{"compound": "a Si vacancy near the interface of SiO2 on the polar faces of 4H-SiC (model 4)", "system": "6.4 Å into the 4H-SiC from interface 2, the C face, (000-1), of 4H-SiC against SiO2, at a site bonded to 4 C", "method": "TASK", "remark": "one site in one model; the same calculation in HSE06 missed its lab check", "U_eff (q = -2) [eV]": 0.40, "U_eff (q = -3) [eV]": 0.50}